DFT results

amorphous InGaZnO_x (In/Ga/Zn molar ratio 3/2/1), Ga atom (bonded to 4 O; 3.74 Å from the defect) at an O vacancy (charge +2; the missing O was bonded to 2 In and 1 Ga; nearest metals Ga at 2.1 Å, In at 2.4 Å, In at 2.4 Å, In at 3.5 Å and Ga at 3.7 Å); r²SCAN (remark: not checked against measurements; a learned potential made the glass; without the cell's charged background, about 0.2 eV higher per unit of positive charge; with the core hole its sign may differ); initial-state Ga 1s binding-energy shift (relative to its element's mean in the defect-free film) -0.26 eV; initial-state Ga 1s binding-energy shift (relative to the same atom without the defect) 0.20 eV
amorphous InGaZnO_x (In/Ga/Zn molar ratio 2/1/3), O atom (bonded to 1 In, 1 Ga and 2 Zn; 3.12 Å from the defect) at interstitial H (charge -1; as a hydroxyl; nearest metals Zn at 2.4 Å, Ga at 2.4 Å, In at 2.6 Å, In at 2.8 Å and Zn at 3.0 Å); r²SCAN (remark: such values missed their lab check; a learned potential made the glass; metals trap two of the electrons, and in HSE06 such forms are almost never as stable as charge +1); quadrupole coupling C_Q of ¹⁷O 3.52 MHz; field-gradient asymmetry η 0.71